Formula & Symmetry & Theory & Result \\
\hline
CaGaSi & P-6m2 & DFT-PBEsol & magnetic moment 0.00 μB/atom \\
Li$_2$ZnGa & R$\bar{3}$m, #166 & r2SCAN+rVV10 & density 4.39 g/cm³; energy above competing phases 6 meV/atom; cohesive energy 2.31 eV/atom; states at Fermi level 0.22 per eV per atom \\
LaRh$_3$Be$_2$ & P6/mmm, #191 & DFT (r2SCAN) & formation energy -0.69 eV/atom \\
Nd$_3$AgSiSe$_7$ & P6$_3$, #173 & r2SCAN+rVV10, for one domain at 0 K & size of the longitudinal piezoelectric coefficient d along c 10.4 pC/N \\